compound  symmetry  system  functional  remark  result
non-crystalline In–Ga–Zn oxide with [In]:[Ga]:[Zn] = 3:1:1  -  O atom (neighbours Ga at 1.98 Å (which has 4 O), In at 2.05 Å (4 O), In at 2.06 Å (5 O), Zn at 2.11 Å (4 O); 1.87 Å from the defect) at an O vacancy (charge +2; the missing O was bonded to 3 In and 1 Zn; nearest metals Zn at 2.1 Å, In at 2.3 Å, In at 2.4 Å, In at 2.6 Å and Ga at 3.8 Å), convolved with a 1 eV broadening function, energies calibrated on the observed peak of ZnO  LAK with a full core hole on r²SCAN geometries  such values missed their lab check; a learned potential made the glass  leading-edge position of the O K-edge XAS at σ_abs = 0.25 Mb 532.26 eV; spectral centroid E_c of the oxygen K-edge absorption in the range 528 to 548 eV 538.41 eV; 1st peak energy in O K-XANES (of 2 peaks) 535.4 eV; E_peak (O K-edge XAS, 2nd of 2 peaks) 537.6 eV
amorphous HfO2 with 6.7 OH per nm²  -  band of the O-H stretch of OH bonded to two Hf (2 modes per cell) at the reacting site after the step O-H* + O-HfCl3* → (O)2HfCl2* + HCl (earlier: HfCl4 binds at O-H and loses Cl as HCl), 1.2 nm² cell  rev-vdW-DF2  not checked against measurements; one small patch, and a learned potential made the glass; the product may have lower forms  integrated IR absorption intensity per cell, polarised along the surface normal 32 km/mol
amorphous Ga-Zn-O with Ga:Zn = 2:1  -  O atom (bonded to 1 Ga and 2 Zn; 2.99 Å from the defect) at an O vacancy holding one H (charge +1; as H on metal; the missing O was bonded to 3 Ga; nearest metals Ga at 1.8 Å, Ga at 1.9 Å, Ga at 2.8 Å, Ga at 3.5 Å and Ga at 3.7 Å)  HSE06 on r²SCAN geometries  such values missed their lab check; a learned potential made the glass; includes a lasting rearrangement of the glass  ¹⁷O quadrupolar coupling constant C_Q -4.43 MHz
amorphous In-Zn-O with In:Zn = 2:1  -  Zn atom (bonded to 5 O; to 4 O without the defect; 3.82 Å from the defect) at interstitial H (charge +1; as a hydroxyl; nearest metals In at 2.6 Å, In at 2.6 Å, In at 2.7 Å, Zn at 2.8 Å and Zn at 2.9 Å)  r²SCAN  not checked against measurements; a learned potential made the glass; without the cell's charged background, about 0.2 eV higher per unit of positive charge; with the core hole its sign may differ  Zn 1s XPS binding energy shift (initial-state approximation) referenced to the mean of all Zn sites in the defect-free film 0.55 eV; initial-state contribution to the Zn 1s binding energy shift, referenced to the same atom with no defect present -0.08 eV
T-phase (P4mm) PbZr₀.₅Ti₀.₅O₃ (001) layer between two grounded V (001) contacts  -  17 cation planes thick, ending in PbO, ordered alloy, bcc V strained to fit the film, single domain  r²SCAN+rVV10  the same calculation in HSE06 missed its lab check; the electrode is strained by up to 5.3%; an interface reacted  electron injection barrier at the electrode from which the polarization points away 0.95 eV; conduction-band offset from the electrode Fermi level (P toward the interface) 0.58 eV; hole injection barrier at the electrode from which the polarization points away 1.86 eV; Φ_p (P pointing toward the interface) 2.23 eV
amorphous Ga-Zn-O with Ga:Zn = 5:1  -  Ga atom (neighbours O at 1.82, 1.86, 1.88 and 1.92 Å; nearest metal Zn at 2.94 Å; 3.13 Å from the defect) at interstitial H (charge +1; as a hydroxyl; nearest metals Ga at 2.4 Å, Zn at 2.6 Å, Ga at 2.6 Å, Zn at 3.1 Å and Ga at 3.1 Å)  HSE06 ΔSCF on r²SCAN geometries  not checked against measurements; a learned potential made the glass; includes a lasting rearrangement of the glass; without the cell's charged background, about 0.2 eV higher per unit of positive charge  Ga 2p XPS binding energy shift vs. the mean over Ga atoms in the defect-free film 0.28 eV
wurtzite ZnO with Na on 16.7% of the cation sites and In on 16.7% of the cation sites  -  stress-free, one quasi-random Zn32Na8In8O48 cell  r²SCAN  the same calculation in r2SCAN+rVV10 missed its lab check; the gap is narrow, which makes responses unsure  ordinary component of the high-frequency dielectric tensor, E ⊥ c 4.61; electronic dielectric constant along [0001] 4.74
bare wurtzite ZnO(10-10)  -  ordered monolayer of the carboxylic acid C19H38O2 (R-COOH → RCOO* + H*, R = octadecyl, H* on a surface anion), 3.98 molecules per nm², 2 per cell  BEEF-vdW on rev-vdW-DF2 geometries  this kind of calculation missed its lab check; such changes were mostly too negative  Φ_coated − Φ_uncoated (step in E_vac at zero band bending) -0.53 eV
Nb on W's site beside P on S's site in free-standing monolayer 2H-WS2  -  -  dielectric-dependent range-separated hybrid r²SCAN  a charge is only barely stable  most stable charge state for E_F at midgap -1 e; stable charge state, max. 1 e; lower limit of the stable charge-state range -2 e
amorphous Al₂O₃ with a surface OH density of 7.2 nm⁻²  -  Si atom (in SiH3; bonded to 3 H, and to O of the surface) of the adsorbed product of the step O-H* + SiH3(NiPr2) → O-SiH3* + HNiPr2, adsorbed at a surface density of 0.90 × 10¹⁴ per cm²  r²SCAN ΔSCF on r²SCAN+rVV10 geometries  its lab check passed, but had no case like this; one small patch, and a learned potential made the glass; the surface is metastable, as it has a lower form; the product may have lower forms  Si 2p3/2 BE (vs. E_vac of the adsorbate-free surface, one-point calibration to experiment) 106.08 eV
Si₀.₅Ge₀.₅(100) (2×1) reconstruction with one H on each atom of the dimers  -  etch step H(g) → H (on its neighbour Ge), with the surface's Ge-Ge parted (the first reaction of H• near the Si-Ge back bond of (*Ge)(*Si)SiH2; once the site has reacted with 1 H2), near the site: one Ge atom starts bonded to Si at 2.39, Ge at 2.43, Ge at 2.44, Ge at 2.45 Å, 1.22 nm² cell  RPBE//r²SCAN+rVV10  not checked against measurements; one random arrangement of the alloy  reaction energy relative to the separated reactants -0.82 eV
one N adatom on bare α-quartz SiO₂(0001) with a siloxane-closed (Si–O–Si) termination  -  -  transition-state theory on PBEsol  the same calculation in r2SCAN+rVV10 missed its lab check on barriers; the adatom is metastable, as it's lower once it enters or rearranges the surface; the prefactor is assumed, and may be tenfold off; only a scale, as the barrier is under 3 kT  surface-diffusion hop rate per path, lowest-barrier direction, 25 °C 6.2e+12 s⁻¹; surface-diffusion hop rate per path, lowest-barrier direction, 100 °C 7.8e+12 s⁻¹; surface-diffusion hop rate per path, lowest-barrier direction, 250 °C 1.1e+13 s⁻¹; surface-diffusion hop rate per path, lowest-barrier direction, 400 °C 1.4e+13 s⁻¹
HF₂⁻-mediated Zr–O bond scission in the ZrO₂ model cluster Zr(OH)₃-OZr(OH)₃ in water  -  microsolvated by 4 extra waters, 1 mol/L etchant, metal binds the entering ligand first  ωB97M-V/C-PCM//B3LYP-D4  this method missed its lab check; includes the metal's uptake of water; the metal may hold too few waters; forms with a further bridge, which can be much lower, were left out  ΔG(separated reactants → reactant complex) at 25 °C -135.7 kJ mol⁻¹; relative Gibbs energy of TS1 (Zr-F formation, 25 °C, separated reactants taken as zero) -114.1 kJ mol⁻¹; free-energy difference at 25 °C (first intermediate, with the bond intact and a non-water entering group attached to the metal, minus separated reactants) -174.6 kJ mol⁻¹; free-energy barrier height of TS2 vs. free reactants (Zr–F made, Zr–O broken), 25 °C -152.6 kJ mol⁻¹; Gibbs free energy of the second intermediate (bond intact, new non-water ligand on the metal) relative to the separated reactants at 25 °C -205.1 kJ mol⁻¹; Gibbs energy of the third transition state relative to the separated reactants (Zr-O forms and Zr-O breaks, 25 °C) -159.9 kJ/mol
amorphous InGaZnO4 (cooled at 3 K/ps)  -  O atom (neighbours Ga at 1.85 Å (which has 4 O), Ga at 1.88 Å (3 O), In at 2.37 Å (6 O), In at 2.62 Å (6 O); 3.55 Å from the defect) at an O vacancy holding one H (charge 0; as H on metal; the missing O was bonded to 3 Ga; nearest metals Ga at 1.7 Å, Ga at 1.9 Å, Ga at 2.2 Å, Ga at 3.0 Å and Zn at 3.4 Å)  LAK on r²SCAN geometries  a learned potential made the glass; this form is never the stable one in HSE06  spin-up minus spin-down s-electron count in the atomic PAW sphere 0.006 electrons; on-site p spin magnetisation within the PAW radius 0.063 electrons
(110) surface of germanium with every outermost atom terminated by a single hydrogen atom  -  etch step (*Ge)(*GeH)2Ge• + PF5(g) → (*Ge)(*GeH)2GeF + PF4(g) (the dangling bond taking F from PF5), cell area 1.36 nm²  HSE06-D3(BJ)//r²SCAN+rVV10  its k-points omit Γ, so the gap may be too wide  lowest unoccupied energy level of the slab relative to vacuum after the reaction step and removal of any gaseous product -2.89 eV
CdSe (cadmium(II) selenide)  P6₃mc, no. 186  hexagonal wurtzite, tensile loading parallel to [0001], cell otherwise free to deform  r²SCAN  this method missed its lab check  ideal tensile strength σ_ideal at the first Cauchy stress maximum 8.61 GPa; ratio of theoretical strength to Young's modulus (σ_th/E) 0.148
rutile tin(IV) oxide  -  Cd substituting for Sn (Cd_{Sn}), lowest-energy structure taken separately for each charge  DD-r²SCAN  not checked against measurements  relaxation volume in charge state -2 with the Fermi level at the valence band maximum 10.7 Å^3; defect relaxation volume in charge state -2 at E_F = E_CBM -6.5 Å^3; rate of change of the formation energy with equibiaxial tensile strain in (001), charge -2, Fermi level at the top of the valence band -181 meV/%; formation energy strain slope, uniaxial tension ∥ [100], q = -2, E_F − E_VBM = 0 -36 meV/%
amorphous In-Ga-O with In:Ga = 1:2  -  In atom (with a share of the trapped electrons; neighbours O at 2.17, 2.29, 2.31 and 2.34 Å; nearest metal Ga at 2.60 Å; 3.25 Å from the defect) at interstitial H (charge -1; as a hydroxyl; nearest metals Ga at 2.4 Å, Ga at 2.5 Å, Ga at 2.6 Å, Ga at 2.6 Å and In at 2.8 Å)  r²SCAN  not checked against measurements; a learned potential made the glass; metals trap two of the electrons, and in HSE06 such forms are almost never as stable as charge +1; includes a lasting rearrangement of the glass; without the cell's charged background, about 0.2 eV higher per unit of positive charge; with the core hole its sign may differ  In 1s XPS binding energy shift (initial-state approximation) referenced to the mean of all In sites in the defect-free film 0.25 eV; initial-state contribution to the In 1s binding energy shift, referenced to the same atom with no defect present 0.20 eV
CCHCH₂CHCCH₂CH₂CO* dissociation to CCHCH₂CHCCHCH₂CO* + H* at the (111) surface of platinum  -  -  rev-vdW-DF2  -  C-H bond length in the transition state (breaking bond) 1.47 Å; TS imaginary mode frequency with a frozen slab (absolute value) 906 1/cm; net QTAIM charge on the adsorbate in the transition state -0.19 e; E_ZPE(TS) − E_ZPE(IS) -0.17 eV
the reaction Mo(C6H6)* → Mo* + C6H6* on Mo(321)  -  -  harmonic transition-state theory on r²SCAN+rVV10//rev-vdW-DF2  the same calculation in rev-vdW-DF2 missed its lab check on barriers  log10(k_rev/s⁻¹) at 300 °C, per site at unit coverages 9.6
β-gallia  -  Be substituting for Ga complexed with Be substituting for Ga (Be_{Ga}–Be_{Ga}), charge -1, spin 1/2, on the Ga site with 4 O at a mean 1.84 Å and the Ga site with 4 O at a mean 1.84 Å, about Cs symmetry, nucleus: Ga with 4 O at 1.83 to 1.87 Å, 3.45 Å from the atom with the most spin, mean of 2 alike  HSE  the isotropic part lacks core polarization  Fermi contact term for ⁶⁹Ga -7.31 MHz; axial hyperfine coupling constant b of ⁶⁹Ga (with A∥ = a + 2b) 0.43 MHz
the reaction Si2H6* → 2 SiH3* on Ru(0001) precovered with 1.9 acac per nm²  -  1.59 nm² cell, acac: acetylacetonate  rev-vdW-DF2  this method missed its lab check on clean surfaces' barriers; the barrier may be too high, as the path starts above the reactants' lowest state; an earlier saddle may be higher  transition-state energy referenced to the vapor-phase reactant -3.70 eV
gas-phase ligand exchange Mo((CH3)3CN)2Cl2 + AlH3 → MoH((CH3)3CN)2Cl + AlH2Cl  -  -  transition-state theory with Eckart tunneling on PW6B95-D3(BJ)//ωB97X-D3(BJ)  not checked against measurements; in ωB97M-V at 300 °C it's limited by collisions, so only an upper bound; overstated, as the saddle lies below the reactants; the pair may be trapped as a complex  log10 of the bimolecular rate constant in cm³/(molecule·s) at 100 °C (high-pressure limit) -9.4; log10 of the bimolecular rate constant in cm³/(molecule·s) at 200 °C (high-pressure limit) -9.3; log10 of the bimolecular rate constant in cm³/(molecule·s) at 300 °C (high-pressure limit) -9.3; log10 of the bimolecular rate constant in cm³/(molecule·s) at 400 °C (high-pressure limit) -9.2
polar Pca2_1 Hf₀.₅Zr₀.₅O₂(001) slab between the (110) faces of two molybdenum electrodes shorted together  -  8 cation planes thick, ordered alloy, bcc Mo strained to fit the film, abrupt single-domain model, polarization counted from cubic fluorite, with 1/6 O removed for each outermost cation at its top interface  PBEsol on r²SCAN+rVV10 geometries  not checked against measurements; such voltages were far off in lab checks, mostly with the wrong sign  built-in potential difference at zero D field (electron SBH, top minus bottom) 0.08 V